Computed values

When V4MnCrAl2 (space group Pmmm) (2 + 2 superlattice) is calculated with r2SCAN meta-GGA, the avg. distance from Cr to its 14 NNs is 2.715 Å.